DFT results

1. MoPtAl2 (No. 123), -3% biaxial strain in the (001) plane, other dimensions held: rev-vdW-DF2 (remark: without LO-TO splitting) top zone-centre optical mode 392 1/cm
2. CaAgSeCl (R-3m), +3% biaxial strain in the (0001) plane, other dimensions held: HSE06+D3 calculated bandgap 2.58 eV
3. MgLaLuSiO6 (No. 146): r2SCAN+D3(BJ)-ATM (remark: doubtful: it includes the strain energy of another functional's geometry) formation energy per atom -3.43 eV atom⁻¹
4. NaBeAs (No. 194): DFT (r2SCAN) relative permittivity ε_r (electronic contribution, averaged over directions) 7.076, long-wavelength refractive index n_∞ averaged over polarisation directions 2.660
5. Sc2In2AlN5 (R3m): hybrid DFT (HSE06) lowest Γ-point phonon frequency excluding acoustic modes (imaginary reported as negative) 86.46 1/cm
6. Al6N5P (No. 157): DFT-PBEsol lowest Γ-point phonon frequency excluding acoustic modes (imaginary reported as negative) 196.1 1/cm, relative permittivity ε_r (electronic contribution, averaged over directions) 5.612, orientation-averaged phonon thermal conductivity at room temperature 69.35 W/(m·K), κ_L perpendicular to c at room temperature 66.95 W/(m·K), c-axis lattice thermal conductivity at room temperature 74.16 W/(m·K), directionally averaged lattice thermal conductivity at room temperature without isotope scattering 69.38 W/(m·K)
7. Ti3Mo2Si2C7 (No. 160), -2.25% biaxial strain in the (0001) plane: hybrid DFT (HSE06) calculated bandgap 0.00 eV
8. Ti4NiPt3Ge4 (P-43m): DFT-PBEsol calculated bandgap 0.72 eV
9. BaCaAuAg (No. 216): DFT (LDA) calculated bandgap 0.00 eV
10. TiNi2 (No. 63), +1% uniaxial strain along [010]: MEAM (force field) (remark: doubtful: it relaxed to a cell whose proportions differ from the given one's by over 8%; without LO-TO splitting) top zone-centre optical mode 302 1/cm
11. LiIr (No. 187): RPA@r2SCAN (remark: doubtful: it includes the strain energy of another functional's geometry) formation energy per atom -0.19 eV atom⁻¹
12. A15 Mo3Al: mBEEF cell volume per atom 14.9 Å^3/atom
13. NiAlCu2 (No. 119): DFT (r2SCAN) bulk resistivity × MFP, basal plane 8.196 10⁻¹⁶ Ω m², ρλ along the c-axis 6.251 10⁻¹⁶ Ω m²
14. ordered ZnS0.25Se0.75 (No. 156), -1% biaxial strain in the (0001) plane: GW (G0W0 from HSE06) calculated lowest direct band-gap energy E_dir 3.047 eV
15. Ta3B2 (No. 127): DFT-PBEsol elastic stiffness coefficient c33 492.6 GPa, elastic stiffness coefficient c44 213.9 GPa, Poisson's ratio (Hill) 0.213, longitudinal wave speed c_L in a polycrystal 5.985 km s⁻¹, v_t (polycrystal) 3.613 km s⁻¹, elastic-constant Debye temperature T_D 513.8 K
16. MgCu2SnSe4 (No. 111): MS-PBEl near-Fermi-level density of states (DOS, window half-width ≈ 0.2 eV) 0.136 states/eV per atom